{"formula": "Ag2Ga", "sg": "P-62m", "case": "+1% biaxial strain in the (0001) plane", "xc": "GGA-PBE", "calculated band gap [eV]": 0.00}
{"formula": "Pb₇S₆Se", "sg": "#12", "case": "uniaxial strain ∥ [001]: -1%", "xc": "GGA-PBE", "calculated band gap [eV]": 0.40}
{"formula": "CdBeSeTe", "sg": "#156", "xc": "GGA-PBE", "calculated band gap [eV]": 0.36}
{"formula": "strontium tin bromide SrSnBr₄", "sg": "#129", "case": "at 4 GPa", "xc": "PBE0@PBE", "calculated band gap [eV]": 3.82}
{"formula": "magnesium indium hafnium oxide MgIn₂HfO₆", "sg": "#164", "case": "uniaxial strain ∥ [112̄0]: +1.5%", "xc": "HSE06@PBE", "calculated band gap [eV]": 2.98}
{"formula": "ordered PbSnSe₁.₅S₀.₅", "sg": "#139", "case": "at 1.5 GPa", "xc": "GGA-PBE", "calculated band gap [eV]": 0.00}
{"formula": "intermetallic HfGa", "sg": "#187", "xc": "GGA-PBE", "calculated band gap [eV]": 0.00}
{"formula": "SnSi4C5", "sg": "P3m1", "case": "+1.5% biaxial strain in the (0001) plane", "xc": "HSE06@PBE", "calculated band gap [eV]": 1.86}